r2SCANh predicts that monoclinic Li3In17N18 in Cm, monoclinic has a calculated band gap of 0.79 eV. DD-r2SCANH with spin-orbit coupling predicts that Ca2ZrO4 in Pbam has a calculated band gap of 6.66 eV. r2SCAN gives monoclinic K2SrSi2O6 in C2/m, monoclinic a calculated band gap of 4.80 eV. HSE06 gives PbBi2S4 in P-6 a calculated band gap of 1.67 eV. HSE06 predicts that trigonal Mn(SO4)(SeO3) in P-3, trigonal has a calculated band gap of 2.58 eV. r2SCAN predicts that orthorhombic Y7Co6Al5 in Pmn21, orthorhombic has a calculated band gap of 0.00 eV. r2SCANh predicts that cubic Ba16LaBi8In7O48 in Fm-3m, cubic has a calculated band gap of 1.45 eV. r2SCAN predicts that monoclinic Ni9IrPt2 in C2/m, monoclinic has a calculated band gap of 0.00 eV. r2SCAN predicts that hexagonal GeSiTe2 in P63mc, hexagonal has a calculated band gap of 0.00 eV. HSE06 gives rhombohedral CuIrO2 in R-3m, rhombohedral a calculated band gap of 2.47 eV. r2SCAN+rVV10 gives orthorhombic Ac3GaN4 in Pnma, orthorhombic a calculated band gap of 2.08 eV. HSE06 gives triclinic Na12V4O15(O2) in P1, triclinic a calculated band gap of 4.96 eV.